Formula & Symmetry & System & Functional & Remark & Result & experiment \\
\hline
Zr3Rh & I-42m & - & DFT-r2SCAN & - & ρ 7.57 g/cc; E_compound − E_competing phases 1 meV/atom; cohesive energy per atom 6.07 eV per atom; total DOS at the Fermi energy 1.13 per eV per atom & Zr3Rh (amorphous): density = 7.53 g/cm³ (melt-spun metallic glass, nominal composition) \\
Cu2SnTe2Se & Imm2 & - & r²SCAN+rVV10 & - & formation enthalpy -0.20 eV per atom & - \\
NeP2 & P-3m1 & - & r²SCAN+D4 & - & V/N 22.9 Å^3/atom & - \\
P2Te2O9 & Cc & - & DD-r²SCANH with spin-orbit coupling & - & difference between the lowest direct and fundamental band gaps (E_dir − E_g) in DD-r2SCANH 0.02 eV & - \\
Zr5Si3C & P63/mcm & - & r²SCAN, from the optical spectrum & - & conduction-electron plasma energy 2.91 eV & - \\
Tb3Ga8 & Immm & (114) face & DFT-r2SCAN & - & surface formation energy 0.86 J/m2 & - \\
LaNiSi2 & Cmcm & - & DFT-PBEsol & - & frequency increase Δω of the highest Raman mode on a linear contraction of 1% 20.5 1/cm & - \\
Zr4BN & Imma & (101) face & DFT-r2SCAN & - & surface formation energy 1.93 J/m2 & - \\
Hf3Te2 & I4/mmm & - & r²SCAN+rVV10, at 300 K with vibrations & - & equilibrium volume at room temperature (r2SCAN + phonons) 25.00 Å^3/atom & - \\
La3ZnRhS7 & P63 & (21-31) face & DFT-r2SCAN & may be polar & surface formation energy 0.75 J/m2 & - \\
Sr7SiN6 & Pbcn & - & DFT-r2SCAN & - & net magnetization 0.00 μB per atom & - \\
MgBeSi2P4 & I-4 & - & DFT-HSE06 & - & computed E_g (direct) 1.96 eV; ρ 2.37 g/cc; E_compound − E_competing phases 55 meV/atom & - \\
PtSi3P2 & P1 & - & a fit to the RPA's screening (on r²SCAN's bands) & - & inverse screening length μ 1.32 Å⁻¹ & - \\
Be2Sn2As3P & C2 & - & derived from AMSET without the carriers' screening of phonons (r²SCAN's bands fitted to HSE06's, with spin-orbit coupling), and from the phonons' Boltzmann equation (r²SCAN+rVV10) & - & peak n-type ZT at 600 K with the lattice thermal conductivity scaled from 300 K 0.134 & - \\
Hf9Re4As & P63/mmc & (10-10) face & DFT-r2SCAN & - & surface formation energy 1.97 J/m2 & - \\
ordered CdSe0.2S0.8 & P21 & start: r²SCAN, carriers: electrons & G0W0 from r²SCAN, with spin-orbit coupling where it matters, at 300 K & - & n-type DOS effective mass m_d* at the G₀W₀ level 0.15 m_e & - \\